* ZnGaAlGeP4 (I-4): r2SCAN+rVV10 shear modulus G 55 GPa, modulus of elasticity in tension 136 GPa
* monoclinic NbIr4Zn3 (C2/m): DFT (PBEsol) shear modulus G 114 GPa, modulus of elasticity in tension 291 GPa
* rhombohedral Bi2MgTiO6 (R3): r2SCAN meta-GGA shear modulus G 44 GPa, modulus of elasticity in tension 115 GPa
* monoclinic Cu2Ga4O7 (C2/m): r2SCAN+U+rVV10 shear modulus G 64 GPa, modulus of elasticity in tension 173 GPa
* rhombohedral Cu6MnHfSb6F42 (R-3): r2SCAN meta-GGA shear modulus G 13 GPa, modulus of elasticity in tension 26 GPa
* hexagonal Co2Ni3Te (P63/m): r2SCAN meta-GGA shear modulus G 59 GPa, modulus of elasticity in tension 153 GPa
* Zn10Sn3O13 (P-3m1): r2SCAN meta-GGA shear modulus G 26 GPa, modulus of elasticity in tension 69 GPa
* orthorhombic Mo2NiPt3 (Pmmn): r2SCAN meta-GGA shear modulus G 125 GPa, modulus of elasticity in tension 326 GPa
* tetragonal AcTaO4 (I41/a): r2SCAN meta-GGA shear modulus G 32 GPa, modulus of elasticity in tension 88 GPa
* La2AlRhO6 (Pmc21): r2SCAN meta-GGA shear modulus G 92 GPa, modulus of elasticity in tension 238 GPa
* trigonal LiTlBaMgMoO4(PO4)2 (P-3): r2SCAN+rVV10 shear modulus G 33 GPa, modulus of elasticity in tension 84 GPa
* trigonal Na2Ta3N4 (P-3m1): r2SCAN+rVV10 shear modulus G 41 GPa, modulus of elasticity in tension 109 GPa
* CsSc5Hf2S12 (C2/m): r2SCAN+rVV10 shear modulus G 22 GPa, modulus of elasticity in tension 55 GPa
* orthorhombic Pb3HgRu4O14 (Pmna): r2SCAN meta-GGA shear modulus G 85 GPa, modulus of elasticity in tension 213 GPa
* monoclinic Ti3Se4Br2 (C2/m): DFT (PBEsol) shear modulus G 20 GPa, modulus of elasticity in tension 48 GPa
* tetragonal RbCuZnS2 (I-4m2): r2SCAN+rVV10 shear modulus G 23 GPa, modulus of elasticity in tension 59 GPa